First-principles data

With HSE06, we obtain for Ga2 Hf1 Pt4 Y1 (11-20) (space group P-6m2) (4.3-Å-thick slab) an electron work function of 4.2 eV.
Calculations on B2 ScPt (110) (13.8-Å-thick slab) with HSE12 yield an electron work function of 3.6 eV.